formula; case; theory; remark; net number of Ir atoms deposited per unit area per cycle at 100 °C [atoms/nm²]
thermal ALD of Ir on Ir(111) from Ir(CH2CHCHCH2)Cp, then CH3CH2I, then H2; doses: 10 Pa for 2 s then 100 Pa for 10 s then 100 Pa for 10 s, with 5 s purges; a mean-field microkinetic model on rev-vdW-DF2 (worse than guessing on published processes); "this model missed its lab check; the model has no sink for the precursor's carbon, so any that stays limits growth; no growth of Ir; that may be false, as this functional puts deposition too far uphill; not yet steady"; 0.020